Q: What does DD-PBE0 on HSE06 geometries give for a Mg-for-Hf substitution next to a N-for-O substitution in monoclinic hafnium oxide (space group P2<sub>1</sub>/c, monoclinic) (charge 0, spin 1/2, on the O site with 3 Hf at a mean 2.08 Å, about C1 symmetry, nucleus: Hf with 6 O at 2.09 to 2.19 Å and 1 N at 2.21 Å, 2.21 Å from the atom with the most spin)?
A: The net spin on the atom (in its Voronoi cell) is -0.006 electrons.